DFT results

We ran r2SCAN+rVV10 on La₃ZnO(100) [Pm3̄m, no. 221] and found that its surface energy per unit area is 0.97 J/m^2.
We ran r2SCAN+rVV10 on PbSnTeSe [R3m] (remark: without spin-orbit coupling) and found that its theoretical energy gap is 0.27 eV.
We ran r2SCAN on Sc₄Pd₂In₅(201̄) [P2/m, no. 10] and found that its surface energy per unit area is 1.21 J/m^2.
We ran HSE06 on SbAsSe3 [Pnma] (carriers: holes) and found that its HSE06 hole effective mass along the lightest direction is 0.68 m₀, its maximum effective mass of holes over all directions with the HSE06 hybrid functional is 1.21 m₀, its assured HSE06 hole DOS effective mass is 2.16 m₀, its valence-band N_v*K* at the HSE06 level is 3.7, its assured HSE06 complexity factor for holes is 3.7 and its smallest HSE06-calculated vertical energy distance from the hole band to the next band near the VB edge is 0.00 eV.
We ran HSE06 on Hg2BeTe3 [Cc] and found that its magnetization M is 0.00 μ_B/atom.
When Ag₁₃Cd₃ [Amm2, no. 38] is calculated with r2SCAN+D4, the mass per unit volume is 10.30 g/cm³, the energy relative to competing phases is 6 meV atom⁻¹ and the electronic DOS g(E_F) is 0.28 per eV per atom.
When ZrReGe [P6̄2m, no. 189] is calculated with r2SCAN, the shear elastic modulus is 122 GPa and the Young's modulus E is 306 GPa.
We ran vdW-DF-cx on YPSe₄ [P1̄, no. 2] and found that its formation enthalpy is -0.83 eV atom⁻¹.
We ran r2SCAN on Sr₂Pb₃O₈ [P6₃mc, no. 186] and found that its magnetization M is 0.00 μ_B/atom.
When CoV₂Se₄ [C2/m, no. 12] is calculated with r2SCAN+DMFT at 600 K with no U on the anions and a fixed double counting, paramagnetic, from the conductivity under 0.5 eV (remark: as a metal, which may be false), the effective plasma frequency ω_p from the DMFT optical spectral weight below 0.5 eV is 2.61 eV.
When the (101) surface of Dy2Se2S [Pnma] is calculated with r2SCAN+rVV10, the surface energy per unit area is 0.61 J/m^2.
When Rb₂CdSnO₄ [I4̄, no. 82] is calculated with r2SCAN, the volume per atom is 19.5 Å³/atom.
When BaGa2Sb2O7 [R32] is calculated with a learned potential, harmonic, on a structure that the potential relaxed and DFT didn't, the frequency of the softest zone-centre optic mode with a machine-learning interatomic potential (negative when imaginary) is 21 cm⁻¹, the ML-potential frequency of the top Gamma-point phonon excluding the LO shift is 925 cm⁻¹, the lowest cell-doubling zone-boundary phonon frequency (MLIP, imaginary modes shown as negative) is 20 cm⁻¹ and the MLIP maximum phonon frequency is 947 cm⁻¹.
When TlYSe₄ [P4/nbm, no. 125] is calculated with HSE06, the theoretical energy gap is 1.08 eV.
When Pd₈Ge(301) [I4/mmm, no. 139] is calculated with r2SCAN+rVV10, the work function φ is 5.13 eV.
We ran Boltzmann equation in r2SCAN on SrPd₃O₆ [Cmmm, no. 65] (remark: without scattering by electrons) and found that its ratio of largest to smallest principal lattice thermal conductivity at 300 K from the phonon Boltzmann equation at the r²SCAN level is 1.10, its lattice thermal conductivity along the least conductive direction at 300 K (BTE, r2SCAN) is 33.54 W/m·K and its directionally averaged lattice contribution to the thermal conductivity at 300 K (DFT, r2SCAN) is 35.3 W/m·K.